Computed values

## CH3CNCH3* → CH3NCCH2* + H* step on the (001) face of Al/Cu-terminated η2-CuAl, indexed with b < c < a
harmonic transition-state theory on RPBE//rev-vdW-DF2 results
log10 of the rate constant of the forward reaction in s⁻¹ at 200 °C: 0.0
log10 of the rate constant of the forward reaction in s⁻¹ at 300 °C: 2.1
log10 of the rate constant of the forward reaction in s⁻¹ at 400 °C: 3.6
log10 of the backward rate constant in site⁻¹ s⁻¹ at 300 °C and unit coverages: 4.8

## amorphous ternary oxide containing indium and zinc in a mole ratio of 1 to 2, Zn atom (neighbours O at 2.00, 2.02 and 2.06 Å; H at 1.61 Å; nearest metal Zn at 3.07 Å; 1.61 Å from the defect) at an O vacancy with one H 2.4 Å away (charge -1; as H on metal; the missing O was bonded to 2 In and 2 Zn; the metals nearest to the vacant site are In at 1.8 Å, Zn at 2.2 Å, In at 2.4 Å, Zn at 2.4 Å and Zn at 3.5 Å)
r2SCAN results
remark: not checked against measurements; a learned potential made the glass; it may ionize in a larger cell; metals trap two of the electrons, and in HSE06 such forms are almost never as stable as charge +1; without the cell's charged background, about 0.2 eV higher per unit of positive charge; with the core hole its sign may differ
initial-state ΔBE(Zn 1s) vs. the Zn mean in the defect-free film: 0.54 eV
Zn 1s binding energy shift in the initial-state approximation, relative to the same atom without the defect: 0.14 eV

## glassy InGaZnO4, nearest metal to an H on metal at interstitial H (charge -1)
r2SCAN ΔSCF results
remark: not checked against measurements; a learned potential made the glass; without the cell's charged background, about 0.2 eV higher per unit of positive charge; some sites include a lasting rearrangement of the glass; most sites probably have a lower form
lowest Zn 2p chemical shift from the mean zinc binding energy in the defect-free film (31 sites where the atom is zinc): -0.56 eV
Zn 2p binding energy minus its mean over Zn atoms in the defect-free film, highest of 31 sites where the atom in question is Zn: 0.52 eV
average Zn 2p BE shift for the 19 sites with 3 O and 1 H nearest neighbors (vs. the Zn mean in the defect-free film): 0.03 eV

## monoclinic HfO2 (P2_1/c, no. 14), Li_i–Mg_Hf complex, in its lowest form at each charge
HSE06 results
remark: not checked against measurements
ΔE_form at ε_vol = -1.5% (hydrostatic), q = -1, E_F at VBM: 44 meV
ΔE_form at ε_vol = +1.5% (hydrostatic), q = -1, E_F at VBM: -29 meV
E_form(ε_biax = -2%) − E_form(ε_biax = 0), (001) plane, q = -1, E_F = E_V: 77 meV
E_form(ε_biax = +2%) − E_form(ε_biax = 0), (001) plane, q = -1, E_F = E_V: -57 meV
change in defect formation energy at -1% strain under uniaxial stress along [100], charge state -1, Fermi level at the VBM: 60 meV
change in defect formation energy at +1% strain under uniaxial stress along [100], charge state -1, Fermi level at the VBM: -58 meV

## Al2O3 on As-terminated In0.5Ga0.5As(001), Al atom (bonded to 5 O at 1.84 to 2.12 Å and 1 As at 2.73 Å; bonded to the added O; 1.4 Å into the amorphous Al2O3 from the interface) at an As dangling bond (backed by one Al, one Ga and one In) with added OH (charge -1; spin moment 1 μB; 0.1 Å into the In0.5Ga0.5As from the interface) in a stack
HSE06 results
remark: one small model of the interface; the alloy is an ordered stand-in; the passivant doesn't stay bonded at the defect; the defect has rebonded away from its first site
IAO atomic charge of aluminum in the electronic ground state: 1.13 e

## periclase (MgO), N_O–F_O complex, charge +1, spin 1/2, about C2 symmetry, nucleus: Mg with 5 O at 2.05 to 2.11 Å and 1 N at 2.17 Å, 2.17 Å from the atom with the most spin, mean of 2 alike
PBEsol on HSE06 geometries results
²⁵Mg quadrupolar coupling constant C_Q: 0.85 MHz
atomic spin population (Voronoi partitioning): 0.029 electrons

## NbAl3 (I4/mmm, no. 139), vacancy-mediated vanadium diffusion, on Al's site, paired with a vacancy of Al
r2SCAN results
Bader charge of V in the lowest-energy configuration: 0.40 e
V magnetic moment in the lowest-energy configuration: 0 μ_B
relaxation volume Ω_rel of the lowest-energy state: -3.2 Å3
shortest V–Nb interatomic distance in the most stable configuration: 2.68 Å
shortest V–Al interatomic distance in the most stable configuration: 2.79 Å

## clean Cu(111), reaction SiH3* → SiH2* + H* (further dissociation; following SiH4 → SiH3* + H*; the grafted Si is bonded to three Cu of the surface), 0.88 nm² cell
rev-vdW-DF2//r2SCAN+rVV10 results
remark: not checked against measurements
activation energy barrier (E_a): 0.38 eV
E_a,rev: 0.13 eV

## glassy In2O3, O atom (neighbours In at 2.07 Å (which has 5 O), In at 2.12 Å (6 O), In at 2.15 Å (6 O); 2.21 Å from the defect) at an O vacancy (charge +2; the missing O was bonded to 3 In; nearest metals In at 2.0 Å, In at 2.1 Å, In at 2.2 Å, In at 3.4 Å and In at 3.6 Å)
HSE06 ΔSCF on r2SCAN geometries results
remark: not checked against measurements; a learned potential made the glass; without the cell's charged background, about 0.2 eV higher per unit of positive charge
ΔBE(O 1s) relative to the O mean in the defect-free film: 0.33 eV

## NbN (P-6m2, no. 187), interstitial rhodium diffusion
r2SCAN results
remark: not checked against measurements
migration barrier within the (001) plane: 2.22 eV
barrier to long-range 3D migration: 2.95 eV
solution energy at the highest saddle point, relative to bulk Rh: 12.22 eV

## amorphous ternary oxide containing gallium and zinc in a mole ratio of 5 to 1, metal atom (of those within 4 Å) whose 1s level changes most at an O vacancy (charge +2)
HSE06 ΔSCF on r2SCAN geometries results
remark: not checked against measurements; a learned potential made the glass; without the cell's charged background, about 0.2 eV higher per unit of positive charge; most sites include a lasting rearrangement of the glass
Zn 2p core-level shift (CLS) averaged over 7 Zn sites and referenced to the mean Zn binding energy in the defect-free film: 0.44 eV
lowest Zn 2p chemical shift from the mean zinc binding energy in the defect-free film (7 sites where the atom is zinc): -0.26 eV
Zn 2p binding energy minus its mean over Zn atoms in the defect-free film, highest of 7 sites where the atom in question is Zn: 0.89 eV

## (2×1)-reconstructed Ge(100) surface with each dimer atom capped by a single H, etch step (*Ge)2GeI2 + HI(g) → (*Ge)GeI3 + *GeH (HI breaking the Ge-Ge back bond; once the site has reacted with 1 HI), 1.28 nm² cell
RPBE//r2SCAN+rVV10 results
remark: r2SCAN+rVV10 missed its lab check on barriers; a lower path may exist
barrier height ΔE‡ above the adsorbed pre-reaction complex: 1.36 eV
barrier height relative to the separated reactants: 1.55 eV
E_a,rev: 1.64 eV
effective barrier (largest energy rise from an earlier to a later state along the pathway): 1.55 eV

## gaseous P(NEtMe)2(OH), name: bis(ethylmethylamino)(hydroxy)phosphine
B2GP-PLYP-D3(BJ)//ωB97X-D3(BJ) results
remark: not checked against measurements
vertical ionization energy: 7.79 eV
adiabatic IE: 7.02 eV

## a-SiO2 with 4.1 surface OH sites per nm², band of the O-H stretch of hydrogen-bonded OH bonded to Si (the 3rd highest in wavenumber of 3 such; one mode per cell) at the reacting site before the step O-H* + (O)2Hf(NEtMe)2* → (O)3Hf(NEtMe)* + HNEtMe (earlier: Hf(NEtMe)4 binds at O-H and loses NEtMe as HNEtMe, then the grafted group loses NEtMe as HNEtMe to another O-H), 1.5 nm² cell
PBEsol results
remark: one small patch, and a learned potential made the glass
mean internuclear distance r of the bonds taking part in the stretch: 1.001 Å

## cubic diamond (C), Si_C–Mg_C complex, charge +1, spin 1/2, about Cs symmetry, nucleus: C with 3 C at 1.52 to 1.53 Å and 1 Si at 1.82 Å, 4.18 Å from the atom with the most spin
DD-PBE0 on HSE06 geometries results
remark: probably depends on the cell's size
A_iso(¹³C): 18.1 MHz
dipolar ¹³C hyperfine coupling constant T (A∥ = a_iso + 2T): 9.83 MHz
atomic spin population (Voronoi partitioning): 0.077 electrons

## the reaction MoH2Cp2* → MoH2(Cp)* + (Cp)* on Mo(110) precovered with 1.7 (Cp) per nm², 1.75 nm² cell
harmonic transition-state theory on rev-vdW-DF2 results
remark: this method missed its lab check on clean surfaces' barriers; an adsorbate's ring lies on the surface, and has nearly left its metal; may be too fast, as any rise to the separated fragments isn't counted
log10 of the rate constant of the forward reaction in s⁻¹ at 200 °C: 9.7
log10 of the rate constant of the forward reaction in s⁻¹ at 300 °C: 10.3
log10 of the rate constant of the forward reaction in s⁻¹ at 400 °C: 10.7

## Ta2C (P-3m1, no. 164), La_Ta
r2SCAN results
remark: not checked against measurements
solution energy of La relative to bulk La and bulk Ta: 4.81 eV

## the reaction TiCp2* → Ti(cyclo[CCHCHCHCH])(Cp)* + H* on Si-terminated C49-TiSi2(021) (axes a < c < b)
r2SCAN+rVV10//rev-vdW-DF2 results
remark: the same calculation in rev-vdW-DF2 missed its lab check; the surface itself rearranges
activation barrier relative to the adsorbed reactant: 0.25 eV

## S-doped GaAlAs2 (P-4m2, 1.4×10²¹ cm⁻³, 6.25% of As sites substituted), ordered alloy, periodic array of neutral dopants, at the undoped r2SCAN lattice, no spin-orbit coupling
LAK on r2SCAN geometries results
remark: not checked against measurements
rms electron–defect scattering matrix element of the dopant multiplied by supercell volume Ω, for q = 1.11 Å⁻¹ at 0.00 eV from the conduction band edge: 58 eV Å³

## amorphous ternary oxide containing indium and zinc in a mole ratio of 1 to 3, O atom (bonded to 1 In and 3 Zn; 3.16 Å from the defect) at an O vacancy holding one H (charge +1; as H on metal; the missing O was bonded to 2 In and 2 Zn; nearest metals Zn at 1.9 Å, Zn at 2.2 Å, In at 2.4 Å, In at 2.4 Å and Zn at 3.1 Å)
HSE06 on r2SCAN geometries results
remark: such values missed their lab check; a learned potential made the glass
¹⁷O C_Q: 2.42 MHz

## amorphous In-Ga-Zn oxide (In:Ga:Zn = 1:2:1), O atom (bonded to 2 In and 2 Zn; 3.72 Å from the defect) at interstitial H (charge +1; as a hydroxyl; nearest metals Ga at 2.4 Å, Ga at 2.5 Å, In at 2.6 Å, Ga at 2.7 Å and In at 3.0 Å)
r2SCAN results
remark: such values missed their lab check; a learned potential made the glass; the sign means little, as η is near 1
¹⁷O C_Q: -1.93 MHz
η_Q: 0.93

## ZrSi2 (Cmcm, no. 63), solute Hf atoms, rich limits set by the pure elements or spontaneous vacancies, ignoring other compounds
RPBE on r2SCAN geometries results
remark: the same calculation in r2SCAN missed its lab check
equilibrium E_a for Zr-vacancy-assisted diffusion from the ground-state site, Zr-rich: 8.06 eV
Q (V_Zr mechanism, equilibrium, Si-rich, from the most stable site): 6.40 eV

## clean Ag(111), ordered monolayer of the phosphonic acid C4H11O3P (R-PO(OH)2 → RPO3* + H2, R = butyl), 4.63 molecules per nm², 1 per cell
r2SCAN+rVV10 on rev-vdW-DF2 geometries results
remark: not checked against measurements
SAM formation energy per molecule vs the unfunctionalized surface and gas-phase precursor (negative if exothermic): -0.19 eV
bare-surface work function Φ_0: 4.53 eV

## F interstitial near the amorphous HfO2/amorphous InGaZn4O7 interface, 0.4 Å into the amorphous InGaZn4O7 from interface 2, bonded to 2 Hf at charge +1, bonded to 1 Hf at charge -1
HSE06 results
remark: one site in one model; its depth differs with its charge
total spin moment in charge state -1: 0.00 μ_B
F–Hf bond length, the shortest bond of the F atom, in charge state -1: 2.004 Å
IAO partial charge on F (charge state -1): -0.53 e

## the reaction Ni(CH2CHCH2)(Cp)* → Ni(cyclo[CCHCHCHCH])(CH2CHCH2)* + H* on Ni-terminated δ-Ni2Si(100) (axes b < a < c) precovered with 5.7 CH3 per nm², 1.05 nm² cell
r2SCAN+rVV10//rev-vdW-DF2 results
remark: the same calculation in rev-vdW-DF2 missed its lab check on clean surfaces' barriers; the layer rearranges into a higher form than its reference, and a lower one may exist; the barrier may be too low, as DFT didn't follow the whole path; any barrier to entering the layer is left out
transition-state energy relative to the gas-phase reactant: -0.21 eV

## amorphous Ga2O3, reaction Ga-O + HF → Ga-F + H-O of one molecule with one Ga-O bond, at one 1.84 Å bond picked as typical, with the attacked Ga bonded to 5 O, and the leaving O to 3 Ga at angles of 99° and 129° to the bond
r2SCAN+rVV10 results
remark: barely checked against measurements; a learned potential made the glass; other bonds change too; probably about 0.2 eV too low, to judge by coupled cluster on molecules; the search is unsure in glasses with a metal; the attacked bond doesn't fully break
E(TS) − E(free molecule) − E(empty glass): 0.62 eV
activation energy E_a from the lowest-energy pre-reaction state at the bond: 1.42 eV

## HCOO(a) → HCO(a) + O(a) on the Ir(100) facet
RPBE//rev-vdW-DF2 results
remark: not checked against measurements
ΔE_rxn (species adsorbed separately): 0.38 eV

## clean Ru(0001), band of the skeletal bend at N bonded to two C and two Ru (mixed with the skeletal bend at Ru bonded to N and 9 Ru; torsion of CH3 bonded to N; the lower in wavenumber of 2 such; one mode per cell) at the reacting site after the step Ta(NMe2)5 → Ta(NMe2)4* + NMe2*, 1.0 nm² cell
r2SCAN+rVV10 results
remark: the product may have lower forms
share of the assigned vibration in the band: 19 %

## amorphous In-Ga-Zn oxide (In:Ga:Zn = 2:3:1), O atom (bonded to 1 In, 1 Ga and 1 Zn; 2.13 Å from the defect) at an O vacancy holding two H (charge +2; as one H on metal and a hydroxyl; the missing O was bonded to 2 In and 1 Ga; nearest metals Ga at 1.8 Å, In at 2.1 Å, In at 2.5 Å, Ga at 2.9 Å and Zn at 3.1 Å)
r2SCAN results
remark: such values missed their lab check; a learned potential made the glass
¹⁷O C_Q: -4.96 MHz
η_Q: 0.65

## product complex of the gas-phase ligand exchange Ru(Me-amd)2(CO)2 + SiH(CH3)3 → RuH(Me-amd)(CO)2 + Si(CH3)3(N(C(CH3)(NCH3))(CH3)), singlet; Me-amd: N,N'-dimethylacetamidinate
PBE0-D3(BJ)//ωB97X-D3(BJ) results
remark: not checked against measurements
enthalpy relative to the separated reactants at 298 K: -60.8 kJ mol⁻¹

## AbBcA BaCcB → AbBcA CbAaC slide of an α-In2Se3-type In2S3 bilayer, upper layer fourfold side up, lower fourfold side down, at +2% biaxial strain, sites lettered from the bottom, anions in capitals
optB86b-vdW results
remark: not checked against measurements
shear domain wall energy γ_DW from the Frenkel-Kontorova model: 0.730 eV/nm
tensile DW energy (FK model): 1.323 eV/nm
width of a tensile stacking boundary according to the Frenkel-Kontorova model: 5.36 nm

## conversion of adsorbed C6H6 to adsorbed CHCHCHCHCHCH on Pt(111)
rev-vdW-DF2 results
remark: this method missed its lab check
activation barrier relative to the adsorbed reactant: 1.90 eV
transition-state energy relative to the gas-phase reactant: -0.15 eV